compound	system	method	remark	NQCC C_Q for ¹⁷O [MHz]	η (EFG)
non-crystalline In–Ga–Zn oxide with [In]:[Ga]:[Zn] = 3:1:2	O atom (bonded to 2 In and 2 Zn; 2.72 Å from the defect) at an O vacancy holding one H (charge -1; as H on metal; the missing O was bonded to 4 In; nearest metals In at 1.9 Å, In at 2.0 Å, In at 2.3 Å, In at 2.3 Å and Ga at 3.5 Å)	r2SCAN	such values missed their lab check; a learned potential made the glass; metals trap two of the electrons, and in HSE06 such forms are almost never as stable as charge +1	-3.04	0.09